When ordered Mg0.2Cd0.8Se in R3m, No. 160 is calculated with PET-OMAD-S (machine-learned potential), the arithmetic mean of the Voigt and Reuss shear moduli is 13.94 GPa, the Young's modulus E in the Hill approximation is 38.26 GPa, the second-order elastic constant C11 is 72.98 GPa, the second-order elastic constant C12 is 40.56 GPa, the second-order elastic constant C13 is 36.09 GPa and the second-order elastic constant C33 is 76.71 GPa.
When PdY4Zn in P4/mmm, No. 123 is calculated with SevenNet-0 (machine-learned potential), the arithmetic mean of the Voigt and Reuss shear moduli is 14.10 GPa, the Young's modulus E in the Hill approximation is 38.97 GPa, the second-order elastic constant C11 is 80.63 GPa, the second-order elastic constant C12 is 52.83 GPa, the second-order elastic constant C13 is 43.01 GPa and the second-order elastic constant C33 is 64.33 GPa.
We ran PET-OMat-S (machine-learned potential) on Sc6SbAs2Se3 in C2/m and found that its arithmetic mean of the Voigt and Reuss shear moduli is 45.64 GPa, its Young's modulus E in the Hill approximation is 114.7 GPa, its νH is 0.256, its polycrystalline P-wave velocity is 5.262 km/s, its transverse wave speed cT in a polycrystalline solid is 3.012 km/s and its Debye temperature derived from elastic moduli is 358.8 K.
We ran PET-MAD-S 1.6 (machine-learned potential) on MgGa4P4S in R3m and found that its arithmetic mean of the Voigt and Reuss shear moduli is 40.74 GPa, its Young's modulus E in the Hill approximation is 103.1 GPa, its second-order elastic constant C11 is 141.0 GPa, its second-order elastic constant C12 is 44.07 GPa, its second-order elastic constant C13 is 34.82 GPa and its second-order elastic constant C33 is 150.9 GPa.